Task: estimate the HSE06 (relaxed in HSE06) result for Cl-doped amorphous Ga-Zn-O (one Cl_O, Ga:Zn = 1:5) (O site with d(O–Ga) = 1.82 Å and d(O–Zn) = 1.94, 2.07, 2.11 Å in the defect-free cell) (remark: a learned potential made the glass; not checked against measurements; one site in one model).
Answer: O vacancy filling energy relative to ½Cl2 (q = 0 empty, q = +1 filled, E_F at the CBM, negative if exothermic) -0.85 eV and O vacancy filling energy relative to ½Cl2 (q = +2 empty, q = +1 filled, E_F at the CBM, negative if exothermic) -1.74 eV

Q: What does HSE06 give for N on O's site in amorphous InGaZnO4 of low density (4.75 g/cm³) (at an O site originally bonded to Ga at 1.80 Å, Zn at 1.91 Å, Zn at 2.10 Å) (remark: a learned potential made the glass; not checked against measurements, and a related check on crystals missed; one site in one model)?
A: The O vacancy filling energy relative to ½N2 (q = 0 empty, q = -1 filled, E_F at the CBM, negative if exothermic) is 0.69 eV and the O vacancy filling energy relative to ½N2 (q = +2 empty, q = -1 filled, E_F at the CBM, negative if exothermic) is -1.37 eV.